formula, method, remark, thermochemical threshold energy at 0 K [eV]
the gas-phase dissociative electron attachment e⁻ + HfO → Hf + O⁻, B2GP-PLYP-D3(BJ)//ωB97X-D3(BJ), "not checked against measurements; includes a large, rough spin-orbit shift; an atom's spin-orbit lowering may be too small", 7.11
the gas-phase ion-pair formation e⁻ + Ta(NEt)I3 → Ta(NEt)I2⁺ + I⁻ + e⁻, B2GP-PLYP-D3(BJ)//ωB97X-D3(BJ), not checked against measurements, 8.06